Relaxed structures from a DFT study of a regular Si-O bond near the interface of SiO2 on Si0.75Ge0.25(001) strained to Si

They can include metastable forms and reference structures, such as a clean host or a free molecule. Learned potentials proposed many of the starting structures, and made any amorphous part.

A reaction's end (Ge20H8O70Si113), relaxed in HSE06:
211
Lattice="10.8886 0 0 0 10.8886 0 0.5327 0.1803 30.2467" pbc="T T T"
O 2.831 8.198 0.175
O 8.331 2.718 0.277
Si 4.414 4.132 0.639
Si 1.675 7.104 0.616
Si 1.29 1.276 0.713
Si 3.948 9.321 0.652
Si 7.256 1.57 0.774
Si 7.474 7.382 0.791
Si 9.162 9.109 0.769
Si 9.444 3.785 0.867
Si 2.837 5.428 1.862
Si 2.829 0.037 1.982
Si 8.333 5.529 1.998
Si 0.113 8.206 1.981
Si 5.599 8.211 1.958
Si 5.687 2.775 2.054
Si 8.305 10.858 2.103
Si 0.067 2.611 2.182
Si 4.224 1.409 3.326
Si 1.524 4.075 3.321
Si 4.225 6.785 3.27
Si 7.007 4.15 3.406
Si 9.719 6.812 3.389
Si 1.486 9.554 3.357
Si 6.873 9.557 3.415
Si 9.631 1.284 3.523
Si 2.897 2.769 4.713
Si 2.895 8.181 4.659
Si 8.319 8.197 4.714
Ge 5.528 0.034 4.788
Si 8.332 2.764 4.78
Ge 0.168 5.418 4.764
Ge 5.552 5.454 4.751
Ge 0.142 10.828 4.846
Ge 1.565 6.842 6.133
Ge 6.968 6.847 6.146
Si 4.179 9.509 6.139
Ge 1.542 1.404 6.151
Ge 6.955 1.417 6.177
Si 4.212 4.085 6.16
Si 9.686 4.066 6.175
Si 9.632 9.483 6.194
Si 5.575 2.769 7.546
Si 8.334 5.438 7.516
Si 2.898 5.457 7.542
Si 0.145 8.166 7.529
Si 5.57 8.206 7.524
Si 2.874 10.882 7.526
Si 8.322 10.895 7.545
Si 0.151 2.738 7.554
Si 4.214 1.39 8.861
Si 9.667 1.382 8.912
Si 1.542 4.081 8.888
Si 6.983 4.091 8.891
Si 4.235 6.843 8.906
Si 9.684 6.801 8.87
Si 1.509 9.528 8.882
Si 6.947 9.542 8.888
Si 8.337 8.175 10.206
Si 2.916 2.752 10.255
Si 8.328 2.754 10.286
Ge 11.031 5.416 10.263
Ge 5.615 5.454 10.278
Si 2.878 8.213 10.267
Ge 5.559 10.922 10.257
Ge 11.038 10.886 10.29
Si 9.636 9.494 11.625
Ge 1.574 1.401 11.684
Ge 6.921 1.423 11.701
Si 4.259 4.076 11.668
Si 9.686 4.069 11.693
Ge 1.538 6.807 11.666
Ge 7.031 6.837 11.684
Si 4.199 9.581 11.666
Si 2.948 5.434 13.031
Si 10.964 8.133 12.995
Si 5.604 8.249 12.959
Si 8.269 10.833 12.974
Si 11.072 2.75 13.052
Si 8.382 5.433 13.094
Si 2.912 10.928 13.122
Si 5.565 2.796 13.151
Si 9.645 1.305 14.245
Si 4.309 6.89 14.304
Si 1.475 9.455 14.285
Si 1.587 4.107 14.404
Si 6.919 9.531 14.399
Si 7.016 4.129 14.494
Si 9.699 6.804 14.485
Si 4.232 1.435 14.566
Si 2.894 8.185 15.623
Si 10.933 10.749 15.557
Si 8.426 2.666 15.716
Ge 0.37 5.574 15.832
Ge 5.766 5.731 15.794
Si 8.265 8.177 15.773
Si 3.022 2.984 15.929
Ge 5.661 10.927 15.885
O 1.04 0.895 16.336
Si 10.144 3.734 16.89
Si 4.011 9.648 17.048
Si 9.464 9.682 17.023
Si 4.216 4.597 17.054
Si 7.391 1.124 17.159
Si 2.025 6.802 17.338
Si 0.792 2.061 17.427
O 2.313 2.639 17.429
Ge 6.876 7.172 17.469
O 8.456 10.841 17.646
O 3.115 5.63 17.711
H 3.105 10.648 17.663
O 10.139 8.778 18.249
O 5.046 3.879 18.258
H 9.711 4.132 18.261
O 2.262 8.096 18.402
O 6.86 1.939 18.476
H 11.146 5.553 18.6
Si 5.333 8.599 18.615
O 0.715 6.404 18.69
O 11.135 1.325 18.764
Si 6.308 3.331 19.083
O 7.509 4.424 19.152
Si 10.492 7.568 19.24
H 2.385 7.855 19.326
Si 7.777 6.006 19.412
O 9.327 6.484 19.408
O 5.954 9.864 19.482
O 4.787 7.572 19.805
Si 10.858 1.306 20.344
O 5.776 3.099 20.577
O 11.059 8.18 20.613
O 9.276 1.233 20.734
O 0.6 2.662 20.919
O 0.646 10.832 20.927
O 4.582 0.803 20.97
O 7.445 6.296 20.977
Si 5.601 10.445 20.952
O 3.191 2.993 21.236
Si 4.645 2.349 21.438
Si 4.533 7.724 21.404
O 1.541 5.005 21.635
Si 10.892 9.493 21.563
O 6.982 10.948 21.602
O 2.989 7.287 21.661
Si 8.547 0.278 21.833
Si 1.728 3.385 21.806
O 4.867 9.261 21.791
O 9.3 9.729 21.765
O 5.413 6.779 22.362
Si 2.287 6.118 22.542
Si 6.882 6.126 22.477
O 6.849 4.568 22.912
O 5.135 2.504 22.972
O 0.72 9.223 22.97
O 8.733 0.922 23.294
O 1.471 2.867 23.307
O 3.41 5.29 23.353
O 1.3 6.77 23.628
O 7.694 6.945 23.611
Si 6.105 3.465 23.839
H 1.892 3.291 24.06
Si 0.62 8.133 24.157
O 9.98 7.808 24.474
O 7.145 2.533 24.641
Si 8.06 1.202 24.729
O 5.218 4.283 24.914
Si 3.849 5.125 24.89
Si 8.567 7.234 24.942
O 7.168 10.797 25.162
O 2.643 4.255 25.539
O 1.334 8.7 25.466
O 4.039 6.568 25.566
O 9.277 1.48 25.751
O 8.76 5.84 25.754
O 7.919 8.364 25.911
O 5.41 8.836 25.971
H 2.83 10.632 26.106
Si 6.855 9.56 26.169
O 0.731 2.691 26.426
Si 4.51 7.666 26.66
Si 2.119 9.471 26.651
Si 10.118 2.251 26.887
Si 2.001 3.584 26.862
O 9.337 3.635 27.233
Si 8.973 5.219 27.235
O 3.197 8.401 27.259
O 3.129 2.66 27.548
O 5.315 4.168 27.662
O 6.901 10.2 27.66
O 5.359 6.847 27.778
O 1.06 9.982 27.762
O 1.613 4.784 27.853
O 10.185 6.047 27.946
O 5.357 1.468 27.999
O 7.596 5.423 28.044
O 10.299 1.187 28.1
Si 4.567 2.852 28.255
Si 6.017 5.473 28.338
Si 6.147 0.255 28.74
Si 0.575 5.551 28.817
Si 11.002 10.783 28.8
O 9.921 9.752 29.434
O 1.39 6.745 29.534
H 7.735 7.321 29.604
O 5.108 10.218 29.564
O 7.223 0.957 29.709
O 4.397 3.168 29.834
O 10.903 4.489 29.882
O 5.779 5.384 29.942
H 2.38 2.396 29.988
O 0.957 0.375 30.084
